Calculated properties

MgHgCd2Se4 in I-42m
functional: HSE06 hybrid DFT
net spin moment: 0.00 μB per atom

Mg2TeS in I-42d
functional: HSEsol
net spin moment: 0.00 μB per atom

K4HgAs2 in R-3m
functional: HSE06+D3
net spin moment: 0.00 μB per atom

Sr2YNiPO3 in P4/nmm
functional: r2SCAN meta-GGA
net spin moment: 0.00 μB per atom

Li2BaP2 in I4/mmm
functional: r2SCAN meta-GGA
net spin moment: 0.00 μB per atom

Fe5Pt3 in Cmmm
functional: r2SCAN meta-GGA
net spin moment: 2.06 μB per atom

ZrTaN2 in P4/mmm
functional: r²SCAN+rVV10
net spin moment: 0.00 μB per atom

Cu2ZnSiSe3S in Cm
functional: HSE06 hybrid DFT
net spin moment: 0.00 μB per atom

CrTaO4 (chromium tantalate) in Cmmm
functional: HSE06 hybrid DFT
net spin moment: 0.00 μB per atom

orthorhombic perovskite calcium hafnate
functional: r2SCAN meta-GGA
net spin moment: 0.00 μB per atom

YScIn in P6_3/mmc
functional: r²SCAN+rVV10
remark: the magnetic order is undecided
net spin moment: 0.00 μB per atom

ZrCl (zirconium monochloride) in R-3m
functional: r²SCAN+D4
net spin moment: 0.00 μB per atom

BaAu2SnS4 in C222_1
functional: r2SCAN meta-GGA
net spin moment: 0.00 μB per atom

NbIn31P32 in P-43m
functional: r2SCAN meta-GGA
remark: the magnetic order is undecided
net spin moment: 0.03 μB per atom

Mg2Ge3O8 in C2/m
functional: HSE06 hybrid DFT
net spin moment: 0.00 μB per atom

MnFeAl4 in P4/mmm
functional: r2SCAN meta-GGA
net spin moment: 0.00 μB per atom

YGa in R-3m
functional: r²SCAN+rVV10
net spin moment: 0.00 μB per atom

UPd2Al3 in P6/mmm
functional: r2SCAN meta-GGA
net spin moment: 0.00 μB per atom

Sr16Ge7O28(PO4) in P1
functional: r²SCANh
net spin moment: 0.00 μB per atom

MgCuAs in P4/nmm
functional: r2SCAN meta-GGA
net spin moment: 0.00 μB per atom

TiSn5O12 in Cmmm
functional: r2SCAN meta-GGA
net spin moment: 0.00 μB per atom

LiEuCu2As2 in P-3m1
functional: r2SCAN meta-GGA
net spin moment: 0.00 μB per atom

Si3C in P-4m2
functional: r2SCAN meta-GGA
net spin moment: 0.00 μB per atom

Gd(OH)S in Pnma
functional: r2SCAN meta-GGA
net spin moment: 0.00 μB per atom

LiCuTa2O6 in R3
functional: r2SCAN meta-GGA
net spin moment: 0.00 μB per atom

Zr35Ti36MnAl36 in R-3m
functional: r2SCAN meta-GGA
remark: the magnetic order is undecided
net spin moment: 0.03 μB per atom

TlAlTe2 in I4/mcm
functional: r²SCAN+rVV10
net spin moment: 0.00 μB per atom

Ti8N5 in R-3m
functional: r2SCAN meta-GGA
net spin moment: 0.00 μB per atom

Ca2CdSe3 in Cc
functional: r²SCAN+rVV10
net spin moment: 0.00 μB per atom

Mg24CdZn7Te32 in P-43m
functional: HSEsol
net spin moment: 0.00 μB per atom

Ti3SnO8 in Immm
functional: HSE06 hybrid DFT
net spin moment: 0.00 μB per atom

body-centered cubic lithium metal
functional: r2SCAN meta-GGA
net spin moment: 0.00 μB per atom